α-cristobalite SiO2(101) with 4.9 single silanols per nm², reaction O-H* + TiCp(NMe2)3 → O-Ti(C5H5)(NMe2)2* + HNMe2 (first ligand exchange), 1.63 nm² cell / HSE06-D3(BJ)//r2SCAN+rVV10 with a ωB97M-V cluster correction (remark: not checked against measurements) / adsorption energy prior to reaction (negative values indicate binding) -1.17 eV / reaction energy from separated reactants to separated products -1.65 eV / net energy change for adsorption plus surface reaction, starting from separated reactants and excluding product desorption -1.38 eV